Computed values

crystal & symmetry & system & theory & remark & result \\
\hline
ordered ZrSb0.5P0.5 (11-20) surface & #194 & 7.6 Å film & BEEF-vdW & - & electronic DOS in a window of about ±0.2 eV centered on the Fermi energy 0.599 states/eV per atom \\
Hf4PdCu & #123 & - & PBEsol & - & electronic DOS in a window of about ±0.2 eV centered on the Fermi energy 0.593 states/eV per atom; VRH shear modulus G 50.49 GPa; VRH Young's modulus 135.1 GPa; elastic constant C11 219.5 GPa; elastic constant C12 70.99 GPa; elastic constant C13 127.0 GPa \\
SrCaAuAl (110) surface & #38 & 6.2 Å film & r2SCAN+D3(BJ)+SOC & - & electronic DOS in a window of about ±0.2 eV centered on the Fermi energy 0.797 states/eV per atom \\
HfPt2Cu & - & (100)-oriented film, about 8 Å thick ({110} on the underlying tetragonal axes) & optB88-vdW & - & electronic DOS in a window of about ±0.2 eV centered on the Fermi energy 0.848 states/eV per atom \\
NbO-type tungsten mononitride (110) surface & - & 3.9 Å film & PBEsol & - & electronic DOS in a window of about ±0.2 eV centered on the Fermi energy 0.796 states/eV per atom \\
IrCo5 & #8 & - & HSE06 & - & electronic DOS in a window of about ±0.2 eV centered on the Fermi energy 0.318 states/eV per atom; spin polarisation of the electronic states near the Fermi level -16.74 %; largest on-site spin moment 2.085 μB \\
RuNi2Cu2 & R-3m & (11-20) surface, 7.7 Å film & WC & - & electronic DOS in a window of about ±0.2 eV centered on the Fermi energy 1.211 states/eV per atom \\
Sc3Se (100) surface & #82 & 11.0 Å film & HSE06 & - & electronic DOS in a window of about ±0.2 eV centered on the Fermi energy 0.824 states/eV per atom \\
Ba3LaO4 (010) surface & #12 & 9.4 Å film & vdW-DF-cx & - & electronic DOS in a window of about ±0.2 eV centered on the Fermi energy 0.337 states/eV per atom \\
Pt3Au (110) surface & #47 & 4.6 Å film & r2SCAN+SOC & doubtful & electronic DOS in a window of about ±0.2 eV centered on the Fermi energy 1.380 states/eV per atom \\
La2Pd2In (100) surface & #127 & 11.7 Å film & HSE06 & - & electronic DOS in a window of about ±0.2 eV centered on the Fermi energy 0.531 states/eV per atom \\
Nb2C & P-3m1 & (11-20) surface, 6.2 Å film & PBEsol & - & electronic DOS in a window of about ±0.2 eV centered on the Fermi energy 0.870 states/eV per atom \\